First-principles data

According to r²SCAN, ordered Ni3In0.2Al0.8 (P4/mmm) has an avg. Bader charge (Ni) of -0.58 e, an avg. Bader charge (In) of 0.55 e and an avg. Bader charge (Al) of 2.03 e.

At the r²SCAN level, Al1 Ba1 Mg1 Pt2 (I-4m2) shows an enthalpy of formation of -0.90 eV per atom.

At the r²SCAN level, Cs2 O12 Rh1 U3 (R-3m) shows a Cs-site Vzz of 1.03 ×10²¹ V/m², an asymmetry parameter η of the Cs EFG tensor of 0.08, a magnitude of CQ(Cs) of 0.085 MHz, a highest ν_NQR(Cs) of 0.018 MHz, a Rh-site Vzz of -16.0 ×10²¹ V/m² and an asymmetry parameter η of the Rh EFG tensor of 0.03.

At the HSE level, ferroferric oxide (Fe3O4) (P2/m) shows a theoretical minimum direct band gap of 1.14 eV.

According to r²SCAN, Ba1 In2 Mg2 (I4/mmm) has an avg. Bader charge (Ba) of 1.22 e, an avg. Bader charge (Mg) of 1.28 e and an avg. Bader charge (In) of -1.89 e.

According to r²SCAN, C1 O1 Sc4 (Imma) has a reflectance at 450 nm of 28 %, a reflectance at 550 nm of 46 %, a reflectance at 633 nm of 44 % and a reflectance at 650 nm of 45 %.

At the r²SCAN level, Zr3InC2 MAX phase shows an enthalpy of formation of -0.92 eV per atom.

At the r²SCAN level, As1 Cd1 O1 Pr1 (P4/nmm) shows a ⟨V_Bader⟩(Pr) of 19.2 Å^3, a ⟨V_Bader⟩(Cd) of 19.4 Å^3, a ⟨V_Bader⟩(As) of 29.6 Å^3 and a ⟨V_Bader⟩(O) of 13.9 Å^3.